Calculated properties

| Formula | Space group | Theory | Density of states within about 0.4 eV of the Fermi energy [states/eV per atom] |
|---|---|---|---|
| Ta2NbN3 | Amm2 | PBEsol | 0.116 |